According to HSE06 ΔSCF on r²SCAN+rVV10 geometries, an N atom (in C3H8N; bonded to 2 C, and to Si of the surface; accepting an H bond from O) of reacted Hf(NEtMe)4 (split into C6H16HfN2 (on O and Si) and 2 × C3H8N (on Si)) on dried amorphous SiO2, with strained, exposed Si and 1.4 free OH per nm² (coverage 0.69 per nm²) (remark: not checked against measurements; one small patch, and a learned potential made the glass; the surface is metastable, as it has a lower form; other products may be lower) has a ΔBE(N 1s) relative to N bonded to 2 C and 1 Hf in Hf(NEtMe)4(g) of 1.34 eV.

At the r²SCAN ΔSCF level, Si on N's site next to interstitial H in β-Si3N4 (P63/m) (charge 0, on the N site with 3 Si at 1.73 to 1.74 Å, atom: N with 3 Si at 1.71 to 1.76 Å, 2.8 Å from the defect) (remark: such values missed their lab check) shows a N 1s core-level shift relative to the same site in the perfect crystal of -0.28 eV, a N 1s core-level binding energy shift relative to the average over N sites in the perfect crystal of -0.18 eV, an initial-state term of ΔEB(N 1s) (defective minus perfect crystal, same site) of -0.17 eV and a ΔEB(N 1s) due to final-state effects (vs. the same site in the pristine host) of -0.11 eV.

At the PBEsol ΔSCF on r²SCAN+rVV10 geometries level, an N atom (bonded to 2 C and Hf, and to Ru of the surface) of intact adsorbed HfCp(NMe2)3 on Ru(0001) slab with an ordered (2×2) overlayer of O adatoms in threefold hcp positions (¼ monolayer) (surface coverage 0.99 nm⁻²) (remark: not checked against measurements) shows a N 1s core-level shift relative to N bonded to 2 C and Hf in gas-phase HfCp(NMe2)3, with the work function of the adsorbate-free surface added of 0.39 eV.

At the HSE06 ΔSCF on r²SCAN+rVV10 geometries level, an N atom (bonded to 2 H and C, and to Hf of the surface; donating an H bond to O) of intact adsorbed aniline on aminated monoclinic HfO2(001), with 3.8 bridging NH2 and 3.8 bridging OH per nm² (coverage 0.95 per nm²) (remark: not checked against measurements; the surface is metastable, as it has a lower form) shows a N 1s core-level shift with respect to N bound to 2 H and C in gaseous aniline of -0.79 eV.

At the HSE06 ΔSCF on r²SCAN+rVV10 geometries level, a surface N atom (bonded to 4 Ga; 2.3 Å below the surface's top heavy atom; one of 7 alike) of (0001) surface of GaN with three fluorine atoms for every four outermost gallium atoms (remark: its lab check passed, but had no case like this; the slab has an unscreened polarization field; the slab's own field lowers the top's lines by roughly 0.2 eV against the substrate's) shows a XPS chemical shift of N 1s from the substrate component of 0.07 eV.